DFT results

FeO₆SbV (P4₂nm, no. 102) by hybrid DFT (HSE06) -> formation energy -1.90 eV/atom
CoIr₃ (P6₃/mmc, no. 194) by DFT (r2SCAN) -> bulk modulus 322 GPa
Bi₃La₁₂O₂₈Sb (C2/m, no. 12) by r2SCANh -> calculated band gap with spin-orbit coupling 2.92 eV, density 6.88 g/cm³, energy above competing phases 1 meV/atom
AsO₁₅Zn₁₆ (Cm, no. 8) by B3LYP -> calculated band gap 1.40 eV
Co₇Ge (Pmm2, no. 25), interstitial neon atom by DFT (r2SCAN) (remark: with the framework broken) -> binding energy of one added Ne atom -7.23 eV
Hg₅PdPr (P4/mmm, no. 123), (0 0 1)-oriented surface by RPBE (remark: on (001), next to Pd) -> barrier to splitting gaseous H2S in RPBE 0.61 eV, transition-state energy for splitting H2S in RPBE 0.61 eV, energy of H2S's fragments side by side in RPBE 0.21 eV
InReTi₂ (Fm3̄m, no. 225), (1 1 1)-oriented surface by DFT (r2SCAN) -> surface energy 1.97 J/m2
Al₂Mg₂S₅ (P3̄m1, no. 164) by optB86b-vdW -> net magnetic moment 0.00 μB/atom